r2SCAN meta-GGA run on ZrPtZnIn [F-43m] finished: states at the Fermi level per eV per atom of its element (Zr 4d) = 0.62, states at the Fermi level per eV per atom of its element (Pt 5d) = 0.21, states at the Fermi level per eV per atom of its element (Zn 3d) = 0.007, states at the Fermi level per eV per atom of its element (In 5s) = 0.044, states at the Fermi level per eV per atom of its element (In 5p) = 0.23
r2SCAN meta-GGA run on Au3GeBi2 [Imm2] finished: states at the Fermi level per eV per atom of its element (Au 5d) = 0.096, states at the Fermi level per eV per atom of its element (Ge 4s) = 0.081, states at the Fermi level per eV per atom of its element (Ge 4p) = 0.45, states at the Fermi level per eV per atom of its element (Bi 6s) = 0.018, states at the Fermi level per eV per atom of its element (Bi 6p) = 0.51
r2SCAN meta-GGA run on Tm2Pd2In [P4/mbm] finished: states at the Fermi level per eV per atom of its element (Tm 5d) = 0.55, states at the Fermi level per eV per atom of its element (Pd 4d) = 0.11, states at the Fermi level per eV per atom of its element (In 5s) = 0.034, states at the Fermi level per eV per atom of its element (In 5p) = 0.56
r2SCAN meta-GGA run on Sc3Zr3NiTe2 [P-62m] finished: states at the Fermi level per eV per atom of its element (Sc 3d) = 0.88, states at the Fermi level per eV per atom of its element (Zr 4d) = 0.76, states at the Fermi level per eV per atom of its element (Ni 3d) = 0.45, states at the Fermi level per eV per atom of its element (Te 5s) = 0.006, states at the Fermi level per eV per atom of its element (Te 5p) = 0.037
r2SCAN meta-GGA run on LaPt2Au10 [Fmmm] finished: states at the Fermi level per eV per atom of its element (La 5d) = 0.47, states at the Fermi level per eV per atom of its element (La 4f) = 0.068, states at the Fermi level per eV per atom of its element (Pt 5d) = 0.45, states at the Fermi level per eV per atom of its element (Au 5d) = 0.10
r2SCAN meta-GGA run on Y2Zr3Si4 [P21/c] finished: states at the Fermi level per eV per atom of its element (Y 4d) = 0.71, states at the Fermi level per eV per atom of its element (Zr 4d) = 1.06, states at the Fermi level per eV per atom of its element (Si 3p) = 0.12
r2SCAN meta-GGA run on MnNiZn2 [I4/mmm] finished: states at the Fermi level per eV per atom of its element (Mn 3d) = 0.62, states at the Fermi level per eV per atom of its element (Ni 3d) = 0.42, states at the Fermi level per eV per atom of its element (Zn 3d) = 0.008
r2SCAN meta-GGA run on La2RuSn2 [C2/m] finished: states at the Fermi level per eV per atom of its element (La 5d) = 0.81, states at the Fermi level per eV per atom of its element (La 4f) = 0.072, states at the Fermi level per eV per atom of its element (Ru 4d) = 0.79, states at the Fermi level per eV per atom of its element (Sn 5s) = 0.027, states at the Fermi level per eV per atom of its element (Sn 5p) = 0.31
r2SCAN meta-GGA run on CaAg6Ga4 [P-6m2] finished: states at the Fermi level per eV per atom of its element (Ca 3d) = 0.52, states at the Fermi level per eV per atom of its element (Ag 4d) = 0.071, states at the Fermi level per eV per atom of its element (Ga 4s) = 0.066, states at the Fermi level per eV per atom of its element (Ga 4p) = 0.52
r2SCAN meta-GGA run on La6FeNi2 [P21/c] finished: states at the Fermi level per eV per atom of its element (La 5d) = 1.02, states at the Fermi level per eV per atom of its element (La 4f) = 0.098, states at the Fermi level per eV per atom of its element (Fe 3d) = 0.57, states at the Fermi level per eV per atom of its element (Ni 3d) = 0.26
r2SCAN meta-GGA run on Mg5Ge3 [I4/mcm] finished: states at the Fermi level per eV per atom of its element (Ge 4s) = 0.024, states at the Fermi level per eV per atom of its element (Ge 4p) = 0.56
r2SCAN meta-GGA run on Co6GaB2 [Immm] finished: states at the Fermi level per eV per atom of its element (Co 3d) = 0.95, states at the Fermi level per eV per atom of its element (Ga 4s) = 0.022, states at the Fermi level per eV per atom of its element (Ga 4p) = 0.19, states at the Fermi level per eV per atom of its element (B 2p) = 0.19